At the PBEsol+D3(BJ) level, B2PAs in Pmc21 (remark: without LO-TO splitting) shows an ω_max(Γ) of 791 cm^-1.
According to r²SCAN, Au2Al2Se3S in P1 has a harmonic average of the effective mass of holes over crystal directions of 0.448 mₑ, a maximum zone-centre vibrational frequency of the computational cell of 404.6 cm^-1 and a ΔE_mix vs. C2/c AuAlS2 and C2/c AuAlSe2 of 8.406 meV/atom.